Calculated properties

Q: What does r2SCAN-D4//ωB97X-D3(BJ) give for the gas-phase dissociation SiI(NMe2)2 → Si(NMe2)2 + I (remark: not checked against measurements)?
A: The BDE(0 K) is 1.78 eV.

Q: What does HSE06 on r2SCAN geometries give for an O atom (of a hydroxyl; neighbours In at 2.20 Å (which has 5 O), In at 2.21 Å (5 O), In at 2.62 Å (6 O); H at 0.995 Å; 1.0 Å from the defect) at interstitial H (charge +1; as a hydroxyl; nearest metals In at 2.6 Å, In at 2.7 Å, In at 2.8 Å, In at 2.9 Å and In at 3.1 Å) in In2O3 in the amorphous state (remark: such values missed their lab check; a learned potential made the glass)?
A: The ¹⁷O QCC (C_Q) is 5.10 MHz and the asymmetry ηQ of the quadrupole coupling tensor is 0.68.

Q: What does HSE06 give for TiP2 (space group Pnma) (crystal structure from r2SCAN, cell edges b, a, c in order of increasing length)?
A: The Fermi velocity averaged over the Fermi surface is 4.85 ×10⁵ m/s.

Task: estimate the PBEsol result for an interstitial B atom in 4H-SiC (space group P63mc) (at the global minimum of its migration energy profile) (remark: a rival form or path lies close; not checked against measurements).
Answer: defect relaxation volume in charge state +3 at EF = E_VBM 2.1 Å³ and relaxation volume in charge state +3 with the Fermi level at the conduction band minimum 2.6 Å³

Task: estimate the r²SCAN result for an interstitial W atom in c-Si (neutral charge state).
Answer: tungsten–silicon distance for the 4 closest silicon neighbors 2.44 Å, W–Si bond-stretching force constant (4 nearest Si neighbours) 6.9 eV/Å², 5th to 10th shortest W–Si interatomic distance 2.75 Å and k_stretch(W–Si) for the 5th–10th nearest Si 2.9 eV/Å²

Q: What does ωB97M-V//ωB97X-D3(BJ) give for the gas-phase dissociative electron attachment e⁻ + SbH2Me → SbHMe⁻ + H (remark: not checked against measurements)?
A: The 0 K thermochemical threshold energy is 1.72 eV.

Q: What does r2SCAN ΔSCF on r2SCAN+rVV10 geometries give for a Mo atom (bonded to 6 C) of intact adsorbed Mo(CO)6 on hydroxyl-covered monoclinic ZrO2(-111) with a bridging OH density of 4.5 × 10¹⁴ cm⁻² (coverage 0.75 × 10¹⁴ cm⁻²) (remark: not checked against measurements; less sure for a transition metal in a compound)?
A: The core-level Mo 3d5/2 binding-energy shift (relative to Mo bonded to 6 C in gaseous hexacarbonylmolybdenum) is -0.60 eV, the initial-state part of the Mo 3d5/2 shift (relative to Mo bonded to 6 C in gaseous hexacarbonylmolybdenum) is 0.27 eV and the final-state (screening) part of the Mo 3d5/2 shift (relative to Mo bonded to 6 C in gaseous hexacarbonylmolybdenum) is -0.87 eV.

Q: What does r²SCAN give for the complex formed by the O self-interstitial and a C-on-Al substitution in corundum (Al2O3) (charge -1, C1 symmetry, local vibrational mode: the 3rd highest of 3) (remark: its lab check passed, but had no case like this)?
A: The change in harmonic wavenumber when the defect's carbon-12 atom is replaced by carbon-13 is -8.5 cm-1 and the Δω_harm (¹⁶O → ¹⁸O at the defect O) is -8.7 cm-1.

Task: estimate the r2SCAN+rVV10//rev-vdW-DF2 result for CH3CCC(CH3)O on Al/Rh-terminated RhAl(110) (remark: the same calculation in rev-vdW-DF2 missed its lab check on binding energies).
Answer: Gibbs adsorption energy within the harmonic approximation at 200 °C and 10 Pa -1.52 eV, Gibbs adsorption energy within the harmonic approximation at 300 °C and 10 Pa -1.20 eV and Gibbs adsorption energy within the harmonic approximation at 400 °C and 10 Pa -0.89 eV

Q: What does RPBE ΔSCF on r2SCAN+rVV10 geometries give for a surface Rh atom (bonded to 9 Rh, and to Al of the adsorbate; level with the adsorbate-free surface's top heavy atom) beside reacted AlHMe2 (split into C2H6Al (on Rh) and H (on Rh)) on uncovered (111) face of rhodium (coverage 1.01 × 10¹⁴ cm⁻²) (remark: its lab check passed, but had no case like this; other products may be lower)?
A: The Rh 3d5/2 core-level binding energy relative to EF (calibrated against one experimental peak) is 306.83 eV and the Rh 3d5/2 chemical shift referenced to the substrate's own Rh 3d5/2 line is -0.39 eV.

Task: estimate the HSE06 result for missing oxygen atom in amorphous In-Ga-Zn oxide with In, Ga and Zn in the atomic ratio 1:3:2 (sample #1 (168 atoms), Fermi level at the CBM, relative to ½O2) (remark: a learned potential made the glass; not checked against measurements).
Answer: formation energy of the energetically most favourable site, charge 0 2.85 eV

Q: What does PBE0-D3(BJ)//ωB97X-D3(BJ) give for the gas-phase ion-pair formation e⁻ + SiMe2(iPr) → SiMe2⁻ + iPr⁺ + e⁻ (remark: not checked against measurements)?
A: The 0 K thermochemical threshold energy is 9.27 eV.

Q: What does RPBE//rev-vdW-DF2 give for the surface reaction CF2C(O)O_ads → CFC(O)O_ads + F_ads on single-crystal Ru(0001) (remark: not checked against measurements)?
A: The energy of reaction with all species adsorbed separately is -0.30 eV.

Q: What does LDA on r2SCAN+rVV10 geometries give for Sc in place of Al at the 180° domain wall on (10-10) in wurtzite AlN (the zigzag inversion boundary IDB*, at +2% biaxial strain across the polar axis, charge 0, one defect per 93 Å² of wall, wall moving held flat) (remark: not checked against measurements)?
A: The domain-wall step barrier through the defect, easier direction is 2.244 eV, the ΔE‡ of the domain-wall step through the defect, harder direction is 2.405 eV, the overall energy barrier for the domain wall to pass the defect, easier direction is 2.510 eV, the overall migration barrier of the domain wall past the defect in the harder direction is 2.522 eV and the domain-wall motion barrier without the defect, for the same wall area is 2.367 eV.

Task: estimate the r²SCAN result for an interstitial H defect in the near-interface region of model 2 of the SiO2/Si(001) stack (0.1 Å into the Si from interface 2, bonded to 2 Si at charge +1, bonded to 1 Si at charge -1, Fermi level at the VBM of Si, against H2 molecules) (remark: one site in one model; its depth differs with its charge; not checked against measurements).
Answer: formation energy for a defect charge of -1 1.72 eV

Q: What does LAK give for Rh2Al9 (space group P21/c) (r2SCAN structure, axes a < b < c)?
A: The ρλ product (constant mean free path, from the direction-averaged conductivity) is 25.7 ×10⁻¹⁶ Ω m².

Task: estimate the r2SCAN+rVV10 result for wurtzite Al0.75Sc0.25N with La on 16.7% of the cation sites ((0001) film at +1% biaxial strain, one quasi-random Al28Sc12La8N48 cell, single domain) (remark: not checked against measurements).
Answer: C11 215 GPa, C12 124 GPa, C13 113 GPa, C33 200 GPa and C44 70 GPa

Q: What does PBEsol on r2SCAN geometries give for a Mn-on-W substitution in WC (space group P-6m2) (remark: not checked against measurements)?
A: The solution energy of Mn relative to bulk Mn and bulk W is 1.09 eV.

Q: What does ωB97M-V//ωB97X-D3(BJ) give for the gas-phase dissociative electron attachment e⁻ + In(OEt) → In⁻ + OEt (remark: not checked against measurements; an atom's spin-orbit lowering may be too small; a structure keeps a stray imaginary mode)?
A: The 0 K thermochemical threshold energy is 3.09 eV.

Task: estimate the rev-vdW-DF2//r2SCAN+rVV10 result for octafluorocyclobutane adsorbed on dried amorphous SiO2, with strained, exposed Si and 1.4 free OH per nm² (coverage 0.69 per nm², intact) (remark: the same calculation in r2SCAN+rVV10 missed its lab check; one small patch, and a learned potential made the glass; the surface is metastable, as it has a lower form).
Answer: Ead (negative values indicate attraction to the surface) -0.34 eV

Q: What does B2GP-PLYP-D3(BJ)//ωB97X-D3(BJ) give for gaseous WCp(CO)(NO)⁺ (doublet, cation of: carbonyl(cyclopentadienyl)(nitrosyl)tungsten) (remark: spin-contaminated)?
A: The electronic spin-state splitting E_quartet − E_doublet is 0.28 eV.

Task: estimate the LAK on r2SCAN geometries result for an O atom (bonded to 4 In at 2.10 to 2.48 Å) in amorphous InGaZnO4 quenched at 270 K/ps (pristine, quenched model 8) (remark: such values missed their lab check; a learned potential made the glass).
Answer: ¹⁷O QCC (C_Q) -1.45 MHz

Q: What does PBEsol give for a perovskite (CaTiO3)_8 cell with 1 O missing and Y occupying 2 of the Ti positions (minimum-energy configuration among those sampled, fully optimized, P1 symmetry, a ≤ b ≤ c in pseudocubic notation, monodomain, clamped-cell response at 0 K) (remark: the same calculation in r2SCAN+rVV10 missed its lab check; the cell is polar, so this may be a frozen ferroelectric's response; r2SCAN+rVV10 overestimates undoped CaTiO3's permittivity)?
A: The average total (electronic + ionic) dielectric constant is 33.3, the εa(0) is 45.3, the static permittivity εb is 30.9 and the static permittivity parallel to the c axis is 23.8.

Q: What does rev-vdW-DF2 give for the reaction TaF* + H* → Ta* + HF* on N-terminated ε-TaN(10-11) (remark: freeing the products takes more than this barrier; a reactant or product has no intact minimum)?
A: The Ta-F bond length in the transition state (breaking bond) is 3.51 Å, the F···H distance in the TS geometry (bond making) is 0.97 Å, the modulus of the imaginary harmonic frequency of the transition structure on a rigid slab is 51 cm-1, the transition-state net Bader charge of the adsorbate is 0.69 e and the change in forward activation energy on including zero-point energy is 0.01 eV.